DFT results

We ran PW91 on rock-salt chromium(III) nitride (Fm-3m, no. 225) (remark: not the ground state) and found that its net magnetization is 1.05 μ_B/atom.
We ran DFT (PBEsol) on Co5NiSi3 (Amm2, no. 38) and found that its net magnetization is 0.41 μ_B/atom.
We ran DFT (PBEsol) on rock-salt nickelous oxide (remark: not the ground state) and found that its net magnetization is 0.80 μ_B/atom.
When Bi2FeAlO6 (P4/mmm, no. 123) is calculated with HSEsol (remark: doubtful), the net magnetization is 0.10 μ_B/atom.
When Sc3Mn2Sn7 (Cmmm, no. 65) is calculated with DFT (PBE), the net magnetization is 0.34 μ_B/atom.
We ran WC on RuCo (R-3m, no. 166) (remark: not the ground state) and found that its net magnetization is 0.42 μ_B/atom.
When CrV4N5 (R-3m, no. 166) (at 8 GPa) is calculated with DFT (PBEsol), the net magnetization is 0.15 μ_B/atom.
We ran rSCAN on PdCo3 (R-3m, no. 166) (-2.25% biaxial strain in the (0001) plane) and found that its net magnetization is 1.47 μ_B/atom.
When Ca3MnO4 (P4/mmm, no. 123) is calculated with DFT (PBEsol) (remark: not the ground state), the net magnetization is 0.62 μ_B/atom.
We ran DFT-LDA on MnFePtNi5 (Immm, no. 71) and found that its net magnetization is 1.16 μ_B/atom.
We ran WC on FeNi5 (P-3m1, no. 164) (at 8 GPa) and found that its net magnetization is 0.95 μ_B/atom.
When ScVTe4 (P-6m2, no. 187) is calculated with vdW-DF-cx, the net magnetization is 0.15 μ_B/atom.